Ga dangling bond with two As and one O back-bond near the Al2O3/Ga-terminated GaAs(001) interface, 0.5 Å into GaAs from its cation-terminated (001) underside, which forms interface 2 with Al2O3
functional: DFT (r2SCAN)
remark: one site in one model; shallow levels aren't counted
most stable defect charge state with the Fermi energy at the valence-band maximum of GaAs: 1 e
stable charge state for the Fermi level at the GaAs conduction band minimum: -1 e

•Ga≡As3 defect near the HfO2/GaAs(110) interface, 0.9 Å from interface 1 into the GaAs, whose upper (110) face abuts HfO2
functional: TASK
remark: one site in one model; shallow levels aren't counted
most stable defect charge state with the Fermi energy at the valence-band maximum of GaAs: 1 e
stable charge state for the Fermi level at the GaAs conduction band minimum: -1 e

Ga on As's site near the interface of pseudomorphic Al0.25Ga0.75As on GaAs(001), Al0.25Ga0.75As side of interface 1, d = 4.9 Å, NN = 1 Al + 3 Ga
functional: DFT (r2SCAN)
remark: one site in one model; shallow levels aren't counted
most stable defect charge state with the Fermi energy at the valence-band maximum of GaAs: 0.00 e
stable charge state for the Fermi level at the GaAs conduction band minimum: -2 e